Within r²SCAN, the 2p core orbital of titanium in ordered Zr$_{0.5}$Ti$_{0.5}$N (space group P4/mmm, no. 123) (reference: titanium, in space group 194) is found to have a binding energy from the Fermi level of 454.73 eV, a binding energy shift of 0.93 eV, an initial state part of the shift of 1.30 eV and a screening part of the shift of -0.37 eV.

Within r2SCAN+rVV10, 3R-Lu$_2$CCl$_2$ (evaluated at temperature T = 600 K) is found to have a lattice thermal conductivity of 4.4 W/(m K), an isotopically pure lattice thermal conductivity of 4.4 W/(m K), a lattice thermal conductivity in 100 nm grains of 3.3 W/(m K), a lattice thermal diffusivity of 2.2 mm²/s, an isochoric heat capacity of 2.00 MJ/(m³ K) and a heat capacity weighted anharmonic linewidth percent of frequency of 3.2.

Within r²SCAN, Hf$_3$Ge$_2$ (space group P4/mbm, no. 127) is found to have a phonon energy below which half of the resistivity at 77 K lies of 12 meV.

fluorite-type PtIn$_2$ was studied in r²SCAN, where its mean phonon frequency (Pt) equals 97 cm-1 and its mean phonon frequency (In) equals 117 cm-1.

ScAgPo$_2$ (space group P$\bar{3}$m1, no. 164) (evaluated at temperature T = 300 K) was studied in r2SCAN+rVV10, where its median free path (heat carriers) equals 3.6 nm, its median speed (heat carriers) equals 1.4 km/s and its median lifetime (heat carriers) equals 2.6 ps.

diaspore (aluminum oxyhydroxide) was studied in r²SCAN, where its mean phonon frequency (Al) equals 430 cm-1, its mean phonon frequency (O) equals 529 cm-1 and its mean phonon frequency (H) equals 1699 cm-1.

NiCr2Se4 (space group C2/m) was studied in r²SCAN, where its nearest neighbours (Cr–Se) equals 2.49 Å and its nearest neighbours (Ni–Se) equals 2.50 Å.

TlPrMo$_2$O$_8$ (space group P4/nnc, no. 126) (evaluated at temperature T = 300 K) was studied in r²SCAN, where its cubic forces at classical thermal displacements percent of harmonic equals 14, its four phonon percent of heat carrying phonons scattering equals 17 and its tunnelling percent of conductivity equals 31.

Ag3SbTe4 (space group Pmn21) was studied in r2SCAN+rVV10, where its rms displacement along one axis at 0 K (Ag) equals 0.057 Å, its rms displacement along one axis at 0 K (Sb) equals 0.042 Å and its rms displacement along one axis at 0 K (Te) equals 0.046 Å.

Within r²SCAN, Ba$_2$CuIrO$_6$ (space group I4/m, no. 87) is found to have a vibrational free energy (50 K) of 52 meV/atom, a vibrational free energy (100 K) of 50 meV/atom, a vibrational free energy (200 K) of 37 meV/atom, a vibrational free energy (298 K) of 15 meV/atom, a vibrational free energy (600 K) of -91 meV/atom and a vibrational free energy (1000 K) of -288 meV/atom.

Within PBEsol+U, ytterbium oxybromide (space group P4/nmm, no. 129) is found to have a strongest infrared line of 387 cm-1, a strongest infrared line's intensity of 1128 km/mol, a total infrared intensity of 1471 km/mol and a highest polar longitudinal frequency of 573 cm-1.

MgGa$_2$SiAs$_4$ (space group I$\bar{4}$2m, no. 121) was studied in r²SCAN (remark: signs depend on the cell's orientation), where its electrons' part of the Pockels coefficient (r63) equals 3.68 pm/V and its electrons' part of the Pockels coefficient (r41) equals 3.56 pm/V.